Computed values

low-density amorphous InGaZnO4 (5.53 g/cm³), O atom (bonded to 2 In and 1 Ga; to 2 In and 2 Ga without the defect; 3.04 Å from the defect) at interstitial H (charge -1; as H on metal; nearest metals In at 1.9 Å, In at 2.3 Å, Ga at 3.2 Å, In at 3.2 Å and In at 3.3 Å)
functional: r2SCAN
remark: such values missed their lab check; a learned potential made the glass; usually not the lowest form at this charge
quadrupole coupling C_Q of ¹⁷O: 4.17 MHz
field-gradient asymmetry η: 0.31